ordered Hf0.5Zr0.5O2 (space group #7), tungsten-on-hafnium substitution neighboring an yttrium-on-hafnium substitution, polar orthorhombic phase, Hf and Zr in alternate (001) planes, charge 0, spin 1/2, about C1 symmetry, nucleus: W with 7 O at 1.89 to 2.25 Å, part of the defect and with the most spin
functional: HSE06
remark: transition-metal guests' couplings missed their lab check; much of the isotropic part may be the PAW potential's error; the PAW potential made test molecules' isotropic parts too large; the orbital term is left out, and may be large; the isotropic part lacks core polarization; in a test radical the isotropic part was over 25% off the all-electron value
principal ¹⁸³W hyperfine coupling constant (smallest in magnitude): -110 MHz
¹⁸³W hyperfine tensor principal value of intermediate magnitude: -171 MHz
tungsten-183 hyperfine interaction tensor eigenvalue of greatest magnitude: -239 MHz